the 180° DW on (010) in o-HfO2 (Pca21) (ε_biaxial = -2% in the plane perpendicular to the polar axis, tetragonal pattern preserved, polar layers in register) was studied in HSE06 on r2SCAN+rVV10 geometries (remark: not checked against measurements), where its calculated electronic band gap (of a single domain, on the supercell's k-mesh) equals 6.1 eV, its calculated electronic band gap (with the walls, on the supercell's k-mesh) equals 6.0 eV, its valence-band offset relative to a single domain equals 0.14 eV and its conduction band edge relative to a single domain's equals 0.03 eV. Within r2SCAN ΔSCF on HSE06 geometries, an O atom (bonded to 1 Si at 1.68 Å and 2 Al at 1.81 to 1.88 Å; 5.0 Å into the amorphous Al2SiO5 from the interface at the N face (000-1) of GaN) in a stack of Al2SiO5 on GaN(0001) (remark: atoms' shifts narrowly missed their lab check; one small model of the interface) is found to have an O 1s BE shift (reference: mean peak position inside the amorphous Al2SiO5 film) of 0.61 eV. Within PBEsol + Boltzmann transport with a constant mean free path, BaRu2Ge2 in Fddd, #70 (structure optimized with r2SCAN, axes chosen so that c > b > a) (remark: the same calculation in r2SCAN missed its lab check; the mean Hall coefficient's sign depends on the scattering that is assumed; so anisotropic that a polycrystal's value can lie far from the mean) is found to have a low-field ordinary Hall constant at 295 K for a field applied along the a direction (positive if hole-like) of 31.7 ×10⁻¹⁰ m³/C, a low-field Hall coefficient R0 for H ∥ b at T = 295 K of -8.76 ×10⁻¹⁰ m³/C, a low-field ordinary Hall coefficient RH at 295 K for B ∥ c of -6.08 ×10⁻¹⁰ m³/C and an ordinary Hall coefficient R0 in the weak-field limit at 295 K, averaged over directions (negative for electron-like carriers) of 5.61 ×10⁻¹⁰ m³/C. the unimolecular gas-phase decomposition of Se(SiH3)2 to Se(SiH3) + SiH3 was studied in B2GP-PLYP-D3(BJ)//ωB97X-D3(BJ) (remark: not checked against measurements), where its bond dissociation energy at 0 K equals 3.26 eV.